Simulation summary

[HSE06] Zr2GaC (R3m), Li substituting for Ga, 1 in 7: electronic density of states near the Fermi level (within about 0.4 eV) = 0.352 states/eV per atom
[r²SCAN+D3(BJ)] CdI2-type titanium ditelluride, point defect Cl_Te, substituted fraction x = 1/18: electronic density of states near the Fermi level (within about 0.4 eV) = 0.495 states/eV per atom
[PBEsol] In3AlAs4 (R-3m), point defect Al_In^{0} (site 1 of 2), 32 atoms per supercell: electronic density of states near the Fermi level (within about 0.4 eV) = 0.461 states/eV per atom
[r2SCAN] Sn3Si7 (Imm2): electronic density of states near the Fermi level (within about 0.4 eV) = 0.082 states/eV per atom
[HSE12s] Zr3C2Si (P6_3/mmc), point defect O_i^{0}, 36 atoms per supercell: electronic density of states near the Fermi level (within about 0.4 eV) = 0.250 states/eV per atom
[HSE03] Mo7Cr (R-3m): electronic density of states near the Fermi level (within about 0.4 eV) = 0.527 states/eV per atom
[HSE06] La5Pd2Al (Fmmm), point defect Zn_Al, substituted fraction x = 1/4: electronic density of states near the Fermi level (within about 0.4 eV) = 0.877 states/eV per atom
[r²SCAN+D3(BJ)-ATM+SOC] PtCu6Zn (P4/mmm): electronic density of states near the Fermi level (within about 0.4 eV) = 0.281 states/eV per atom
[r2SCAN] TiIr2Al (I4/mmm), point defect Ru_Ir, substituted fraction x = 1/16: electronic density of states near the Fermi level (within about 0.4 eV) = 0.245 states/eV per atom
[mBEEF] Hf4NbMoC4N2 (C2): electronic density of states near the Fermi level (within about 0.4 eV) = 0.335 states/eV per atom
[GAM] Mn2Ni3Ge (R-3m), Al substituting for Ge, 1 in 4: electronic density of states near the Fermi level (within about 0.4 eV) = 0.649 states/eV per atom, spin polarization near E_F = -29.85 %, total magnetic moment per cell = 36.32 μ_B, maximum site-projected spin moment = 3.920 μ_B
[r2SCAN] Mg5Pd6Sn (P2/m), Zn substituting for Pd (next to 7 Mg, 6 Pd and 1 Sn), 1 in 12: electronic density of states near the Fermi level (within about 0.4 eV) = 0.338 states/eV per atom